DFT results

crystal, space group, system, functional, remark, result
outward O diffusion step at the CoSi(100) surface terminated by Co and Si, -, "the most weakly bound atom of an adsorbed layer of 5.1 O atoms/nm² (4 per cell), with the others left on the surface, from its most stable site 2.15 to 4.3 Å deep to that up to 2.15 Å deep", BEEF-vdW on rescaled rev-vdW-DF2 geometries, "not checked against measurements; magnetic, but relaxed without spin; not the effective barrier, as the route passes a lower minimum that would trap the atom", ETS − EIS without zero-point energy 0.82 eV
(101) surface of α-cristobalite SiO2 with 4.9 Q³ silanols/nm², -, "band of the rock of CH2 bonded to C and N (mixed with the rock of CH3 bonded to C; the higher in wavenumber of 2 such; one mode per cell) at the reacting site after the step O-SiMe3* + SiH2(NEt2)2 → O-SiH2(NEt2)* + SiMe3(NEt2) (earlier: SiMe3(NMe2) binds at O-H and loses NMe2 as HNMe2), 1.6 nm² cell", r²SCAN+rVV10, not checked against measurements; the product may have lower forms, IR intensity per cell with the field normal to the surface 6.1 km/mol
C on Si's site near the interface of SiO2 on 4H-SiC(11-20), -, "0.6 Å into the amorphous SiO2 from interface 2, at a site bonded to 1 C + 3 O, Fermi level at the VBM of 4H-SiC, against graphite and Si", r2SCAN, one site in one model; involves a charge that breaks a bond of the interface's own; its depth differs with its charge; not checked against measurements, "ΔEf, charge state -2 9.87 eV"
the reaction Rh(EtCp)(cod)* → Rh(EtCp)* + cod* on Rh(211) precovered with 7.9 NH per nm², -, "1.78 nm² cell, cod: 1,5-cyclooctadiene", RPBE//rev-vdW-DF2, DFT didn't follow the whole path, apparent activation energy relative to the gas-phase reactant 3.07 eV
As vacancy near the Al2O3/In0.5Ga0.5As(001) interface with As termination, -, "6.8 Å into the In0.5Ga0.5As from interface 1, the upper As-terminated (001) face of In0.5Ga0.5As against Al2O3, at a site bonded to 2 Ga + 2 In, Fermi level at the VBM of In0.5Ga0.5As, against grey As", HISS, one site in one model; not checked against measurements, "ΔEf, charge state +3 2.47 eV; ΔEf, charge state +2 2.67 eV; ΔEf, charge state +1 2.29 eV; ΔEf, charge state 0 3.26 eV; ΔEf, charge state -1 4.23 eV"
TaN(001)/m-HfO2(001)/TaN(001) MIM structure, -, Hf atom (bonded to 4 O at 1.97 to 2.20 Å and 1 C at 2.19 Å; bonded to the added C; 2.9 Å into the monoclinic HfO2(001) from the electrode's outer plane) at C on O's site (2.2 Å into the monoclinic HfO2(001) from the electrode's outer plane) in a stack, PBEsol ΔSCF on r²SCAN geometries, "atoms' shifts narrowly missed their lab check; one small model of the interface; the stack has a lower, rebuilt form; without the defect, a final state screened by an electron from the metal, up to 1 eV under the poorly screened one; a final state screened by an electron from the metal, up to 1 eV under the poorly screened one; the frozen core made Hf's shifts 21% too large in test molecules", defect-induced shift in the Hf 4f binding energy of the same atom -0.52 eV; initial-state contribution to the Hf 4f core-level shift relative to the same atom without the defect -0.53 eV; final-state term of ΔEB(Hf 4f) relative to the same atom in the defect-free model 0.01 eV
CuAl2, I4/mcm, "randomly distributed substitutional Ar on Al sites, 2.9 per 100 lattice sites, or 4% of the Al sites", PBEsol, many defects may have changed form on relaxing, "rms displacement u_rms of atoms from their lattice sites 0.21 Å; largest principal strain against the perfect crystal at equal volume, in any cell, uncertain by up to 2 points 0.8 %"
monoclinic HfO2, P21/c, "S on O's site next to Y on Hf's site, in its lowest form at each charge", HSE06, not checked against measurements, "relaxation volume for q = +1, EF at the VBM 15.9 Å3; charge-state +1 relaxation volume, Fermi level pinned to the conduction band edge 16.0 Å3; change in formation energy per unit tensile biaxial strain in the (001) plane for charge state +1 with the Fermi level at the valence band maximum -289 meV/%; strain derivative of the defect formation energy under uniaxial tension along [100], charge state +1, Fermi level at the VBM -160 meV/%"
"In0.5Ga0.5As(110) slab, initially bare, with Cl surface coverage of 1.4 atoms per square nanometre", -, 1.46 nm² cell, r²SCAN+rVV10, "a rebuilt layer, which a real surface needn't reach; from a provisional projection; the alloy is an ordered stand-in", "⟨ICOHP⟩ of intact In–As back bonds, before modification, surface In sites taking up 1 added Cl -4.63 eV; mean ICOHP of the intact In–As back bonds after modification, for surface In bonded to 1 added Cl -4.03 eV"
"In-Ga-Zn oxide (amorphous, 1:3:6 metal atomic ratio)", -, "Ga atom (bonded to 5 O; 3.70 Å from the defect) at an O vacancy (charge 0; the missing O was bonded to 3 In and 1 Zn; nearest metals In at 2.0 Å, Zn at 2.4 Å, In at 2.5 Å, In at 2.5 Å and In at 3.0 Å)", r2SCAN, not checked against measurements; a learned potential made the glass; it may ionize in a larger cell; with the core hole its sign may differ, "initial-state contribution to the Ga 1s binding energy shift from the average over Ga atoms in the defect-free film 0.00 eV; ΔEB(Ga 1s, initial state) with respect to the same site in the defect-free cell 0.14 eV"
Si2N2O, Cmc21, "F on O's site next to O on N's site, charge +1, spin 1/2, about C1 symmetry, nucleus: N with 3 Si at 1.71 to 1.74 Å, 1.71 Å from the atom with the most spin", HSE06, this charge is never the stable one, principal component of A(¹⁴N) with the smallest absolute value 19.8 MHz; intermediate-magnitude principal value of the ¹⁴N hyperfine tensor 20.0 MHz; largest-magnitude principal component of the nitrogen-14 hyperfine interaction 27.0 MHz; core contribution to A_iso(¹⁴N) -1.69 MHz
unsupported 8-cation-layer (011) slab cleaved from ferroelectric o-Hf0.5Zr0.5O2 (Pca21), -, "polar axis c, Hf and Zr in alternate planes, at -3% biaxial strain, bare", r²SCAN+rVV10, not checked against measurements, relative energy of the identically strained bulk counterpart (unstrained monoclinic P21/c bulk taken as zero) 115.3 meV per cation
a shorted capacitor of tetragonal (P4mm) PbTiO3 (001) between Al(001) electrodes, -, "16 cation planes thick, ending in TiO2 below and PbO above, fcc Al strained to fit the film, abrupt single-domain model, polarized away from the top interface", RPBE on r²SCAN+rVV10 geometries, "not checked against measurements; an electrode reconstructed; sensitive to the k-mesh; carriers spilled into the film in r2SCAN+rVV10, so barriers and fields reflect a pinned band edge, not the interface", out-of-plane electric field in the film (negative when opposite to the polarization) -2.5 MV/cm
alpha-Al2O3, R-3c, "Y on Al's site next to interstitial O, charge 0, C1 symmetry", HSE06 at r²SCAN's lattice, -, O–O bond length at the defect 1.393 Å
HfCp(NMe2)3 adsorbed on bare Cu(100), -, "coverage 0.99 per nm², intact", vdW-DF2, the same calculation in r2SCAN+rVV10 missed its lab check, E_ads (negative for stable adsorption) -0.74 eV
TaSi2, P6222, "Cd_Si, rich limits set by the pure elements or spontaneous vacancies, ignoring other compounds", r2SCAN, not checked against measurements, "solution energy of Cd under Ta-rich conditions, relative to bulk Cd 1.45 eV; solution energy of Cd under Si-rich conditions, relative to bulk Cd 2.14 eV"